Calculated properties

When tetragonal Sr₂GaTaO₆ (#87) (300 K) is calculated with DFT (r2SCAN), the lattice thermal conductivity (a) is 3.1 W/(m K), the lattice thermal conductivity (b) is 3.1 W/(m K) and the lattice thermal conductivity (c) is 4.0 W/(m K).